Simulation summary

With HSE06, we obtain for Cd$_{3}$Zn$_{2}$SeTe$_{4}$ in Imm2, no. 44 a calculated smallest direct gap of 1.535 eV.
With r2SCAN, we obtain for the (11-20) surface of Ba4N2HBr in R-3m (4.0 Å film) a calculated smallest direct gap of 1.270 eV.
With HSE06+D3, we obtain for a sheet of GaAlSeS in P3m1 (4 layers) a calculated smallest direct gap of 1.867 eV.
Calculations on a (11$\bar{2}$0) slab of silver aluminum diselenide (AgAlSe$_{2}$) in P3m1, no. 156 (7.4 Å thick film) with mTASK yield a calculated smallest direct gap of 3.681 eV. In experiments on bulk AgAlSe2 (chalcopyrite, I-42d), the band gap is 2.55 eV.
Calculations on the (010) surface of In3Ga2As3Sb2 in Imm2 (6.5 Å film) with r2SCAN (remark: doubtful: the gap is so narrow that the bands may be crossed or inverted) yield a calculated smallest direct gap of 0.249 eV.
Calculations on an In$_{2}$AlP$_{3}$(010) slab in Cm, no. 8 (12.2 Å thick film) with HSE12 yield a calculated smallest direct gap of 2.495 eV.
With HSE06@PBE, we obtain for an Al$_{2}$BP$_{2}$As(100) slab in I$\bar{4}$m2, no. 119 (3.6 Å thick film) a calculated smallest direct gap of 2.549 eV.
Calculations on a (11$\bar{2}$0) slab of potassium azide (KN$_{3}$) in R$\bar{3}$m, no. 166 (4.1 Å thick film) with PBEsol yield a calculated smallest direct gap of 4.239 eV.